Calculated properties

SrPd₃Zn₂ (P-3m1) by r²SCAN -> D_calc 7.89 g/cm³, energy above the convex hull of competing phases 109 meV/atom, cohesive energy Ec 3.41 eV/atom, total density of states (TDOS) at EF 0.36 per eV per atom
Tl4BaV2O8 (P42/mnm) by r²SCAN+rVV10 -> D_calc 6.87 g/cm³, cohesive energy Ec 5.03 eV/atom
Ac₃Te₄ (I-43d) by r²SCAN -> D_calc 7.90 g/cm³, energy above the convex hull of competing phases 13 meV/atom, cohesive energy Ec 4.67 eV/atom, total density of states (TDOS) at EF 0.87 per eV per atom
LiPtSi4 (I4/mcm) by r²SCAN -> D_calc 6.07 g/cm³, cohesive energy Ec 4.46 eV/atom, total density of states (TDOS) at EF 0.367 per eV per atom